Calculated properties

| Formula | Symmetry | System | Method | Calculated band gap [eV] |
|---|---|---|---|---|
| Y2ScInN4 | Pmmm | on the lattice of Y2ScGaN4 | Hartree-Fock | 8.97 |
| C₈H₆S₂ | P2₁/c, #14 | [001] axis strained uniaxially by -0.75% | SCAN | 2.84 |
| ordered Mo₀.₇₅W₀.₂₅O₃ | Cm, #8 | biaxially strained by +3% in the (001) plane, cell otherwise fixed | DFT-LDA | 1.93 |
| NiCdC₆N₆ | Fm3̄m, #225 | - | hybrid DFT (HSE06) | 5.18 |